Simulation summary

rev-vdW-DF2 gives a sheet of BN (P-6m2) (3 layers) an ionization potential (IP) of 5.95 eV. HSE06 gives a sheet of HfTiGe2Te8 (Cm) (2 layers) a theoretical band gap of 0.91 eV. r²SCAN predicts that a neutral vanadium-site vacancy (v_V) in C15 TaV2 (Ta-rich case, periodic cell with 24 atoms) has an E_form of 2.59 eV. r²SCAN predicts that ScZrGa2Ge2 (010) (Amm2) (3.9 Å thick) has a theoretical band gap of 0.00 eV. r²SCAN gives cadmium replacing aluminum (Cd_Al) (next to 8 Al and 4 Cu) in Cu2Al3 (I4/mmm) (site fraction 1/15) a lattice parameter a of 2.767 Å, a unit cell dimension c of 18.28 Å, an average nearest-neighbor distance at the 12-coordinate dopant site of 2.829 Å and a change in cell volume per atom of 1.715 %. PBEsol predicts that a neutral N vacancy (site 6 of 8) in GeSi2N4 (Pm) (28-atom cell) has a theoretical maximum gap around the Fermi energy of 1.613 eV and a theoretical E_LUMO − E_HOMO of 0.000 eV. PET-OMat-S (machine-learned potential) gives HfTa2C3 (P-3m1) an elastic stiffness constant C44 of 219.0 GPa. PBE+D3(BJ) gives a 2D sheet of Hf2ZrSe4Te2 (C2/m) (1-layer) a cleavage energy Ecl of 0.44 J/m2. PBEsol gives Hf3SiO8 (010) (Cmmm) (9.9 Å thick) a theoretical band gap of 2.19 eV. HSE06 gives Hf3ZrO8 (I-42m) a theoretical maximum gap around the Fermi energy of 6.134 eV and a theoretical E_LUMO − E_HOMO of 6.134 eV. PET-OMat-S (machine-learned potential) predicts that Al (001) (14.1 Å thick) has a surface energy per unit area of 0.91 J/m2. Measurements on Al (Fm-3m) find a mean surface energy of 0.98 J/m² (solid-vapor surface). BLYP gives RuNi (101) (P4/mmm) (4.2 Å thick) a density of states within about 0.2 eV of the Fermi energy of 1.428 states/eV per atom. HSEsol gives a 2D sheet of Sb2SeTe2 a theoretical maximum gap around the Fermi energy of 0.982 eV and a theoretical E_LUMO − E_HOMO of 0.982 eV. rev-vdW-DF2 predicts that Hf3C2N (Immm) has a density of states within about 0.4 eV of the Fermi energy of 0.183 states/eV per atom. LDA (VWN) gives MnZn (Pm-3m) a net magnetization of 1.37 μ_B/atom. PBEsol predicts that Pd3PAs (Pmm2) has a volume per atom of 17.7 A^3/atom. r²SCAN predicts that neutral antisite iron on the cobalt sublattice (Fe_Co) in Fe3Co2Ni (Cmmm) (24-atom supercell, elemental reference states) (remark: doubtful: it includes the strain energy of another functional's geometry) has an E_form of 0.21 eV. LDA predicts that BiSbSTe2 (R3m) has a theoretical band gap of 0.15 eV. r²SCAN predicts that the (10-10) surface of wurtzite ZnS (P63mc) (10.0 Å film) has an ionization potential (IP) of 6.28 eV. Experimentally, ZnS (phase not stated) has an ionisation energy of 7.6 eV. PBE predicts that antimony replacing bismuth (Sb_Bi) in BiPd (P63/mmc) (doped with 25% antimony) has a density of states within about 0.4 eV of the Fermi energy of 0.495 states/eV per atom. revPBE gives LiNbO3-type LiTaO3 (11-20) (5.2 Å thick) an E_vac − E_CBM of 2.12 eV. PBEsol gives neutral interstitial germanium (Ge_i) in α-GeTe (32 atoms per supercell) a max. displacement of host atoms of 0.455 Å. PBE predicts that tin replacing niobium (Sn_Nb) in ferroelectric LiNbO3 (site fraction 1/8) has a highest spin magnetic moment among all atomic sites of 0.152 Bohr magnetons. PBEsol predicts that the (11-20) surface of Ba2AgAuBi2 (P-6m2) (5.0 Å film) has an E_vac − E_CBM of 2.39 eV.